Computed values

Ba-doped polar orthorhombic Hf$_{0.5}$Zr$_{0.5}$O$_2$ (Pca2₁) with Ba on 6.25% of cation sites and charge-compensating vacancies on 3.12% of O sites, zero stress, one Hf$_{15}$Zr$_{15}$Ba$_2$O$_{62}$ special quasirandom structure (SQS); HSE06 (remark: not checked against measurements); mean optical dielectric constant: 4.49
O-deficient, Ba-doped monoclinic Hf$_{0.5}$Zr$_{0.5}$O$_2$ (P21/c), 3.12% of cation sites holding Ba and 1.56% of O sites empty for charge neutrality, zero stress, one Zr$_{16}$Hf$_{15}$BaO$_{63}$ special quasirandom structure (SQS); PBEsol (remark: not checked against measurements); mean optical dielectric constant: 5.12
La/Nb co-substituted Pca2₁ HfO$_2$ (La on 6.25% of cation sites, Nb on 6.25% of cation sites), zero stress, one Hf$_{28}$La$_2$Nb$_2$O$_{64}$ special quasirandom structure (SQS); LDA (remark: not checked against measurements); mean optical dielectric constant: 5.29
charge-compensated Mg-doped tetragonal Hf$_{0.5}$Zr$_{0.5}$O$_2$ (P42/nmc) with Mg on 3.12% of cation sites and vacancies on 1.56% of O sites, in-plane lattice fixed to the polar phase's (111) plane at -3% biaxial strain, most stable orientation of this phase, one Zr$_{16}$Hf$_{15}$MgO$_{63}$ special quasirandom structure; PBEsol (remark: not checked against measurements; the tetragonal cell is distorted, and is tetragonal only on average); mean optical dielectric constant: 5.10
monoclinic (P21/c) ZrO2 with Er on 6.25% of the cation sites and compensating vacancies on 1.56% of the O sites, stress-free, one quasi-random Zr30Er2O63 cell; r2SCAN (remark: not checked against measurements); mean optical dielectric constant: 4.76
tetragonal (P42/nmc) ZrO2 with Ce on 37.5% of the cation sites, stress-free, one quasi-random Zr20Ce12O64 cell; r2SCAN (remark: not checked against measurements; the tetragonal cell is distorted, and is tetragonal only on average); mean optical dielectric constant: 5.81
charge-compensated Lu-doped tetragonal Hf$_{0.5}$Zr$_{0.5}$O$_2$ (P42/nmc) with Lu on 6.25% of cation sites and vacancies on 1.56% of O sites, in-plane lattice fixed to the polar phase's (111) plane at +2% biaxial strain, most stable orientation of this phase, one Hf$_{15}$Zr$_{15}$Lu$_2$O$_{63}$ special quasirandom structure; r2SCAN+rVV10 (remark: not checked against measurements; the tetragonal cell is distorted, and is tetragonal only on average); mean optical dielectric constant: 4.83
tetragonal (P42/nmc) HfO2 with Nb on 6.25% of the cation sites and N on 3.12% of the anion sites, stress-free, one quasi-random Hf30Nb2O62N2 cell; HSE06 (remark: not checked against measurements; the tetragonal cell is distorted, and is tetragonal only on average; the cell is held, and may deform if free); mean optical dielectric constant: 4.53